Crystal	Functional	Remark	Standard redox potential (vs. SHE) [V]
aqueous half-reaction [MoO2Cl(OH)(H2O)2] + H⁺ + e⁻ ⇌ [MoOCl(OH)2(H2O)2]	PBE0-D3(BJ)/SMD//B3LYP-D4 with no outer waters	the same calculation in ωB97M-V/SMD missed its lab check; the method's mean absolute error on like measurements is 0.38 V	0.30
aqueous half-reaction [RuF3(H2O)3] + e⁻ ⇌ [RuF3(H2O)3]⁻	PBE0-D3(BJ)/SMD//B3LYP-D4 with no outer waters and a literature proton hydration energy	the same calculation in ωB97M-V/SMD missed its lab check; the method's mean absolute error on like measurements is 0.38 V	-0.99